DFT results

compound & system & theory & remark & ΔE$_{B}$(Ga 2p3/2) relative to the substrate line [eV] & initial-state contribution to the Ga 2p3/2 core-level shift relative to the substrate peak [eV] & ΔBE_final(Ga 2p3/2) vs. substrate peak [eV] \\
\hline
clean (10$\bar{1}$0) surface of GaN & surface Ga atom (bonded to 3 N, and to Cl of the adsorbate; level with the adsorbate-free surface's top heavy atom) beside reacted HCl (split into Cl (on Ga) and H (on N)), coverage 1.01 per nm² & r²SCAN ΔSCF on r²SCAN+rVV10 geometries & its lab check passed, but had no case like this; other products may be lower & 0.58 & 0.30 & 0.28 \\
bare (010) β-Ga$_{2}$O$_{3}$ & surface Ga atom (bonded to 5 O; 1.8 Å below the adsorbate-free surface's top heavy atom) beside reacted WF6 (split into F5W (on Ga and O) and F (on Ga)), coverage 0.73 per nm² & r²SCAN ΔSCF on r²SCAN+rVV10 geometries & its lab check passed, but had no case like this; the surface is metastable, as it has a lower form; other products may be lower & 0.38 & 0.40 & -0.02 \\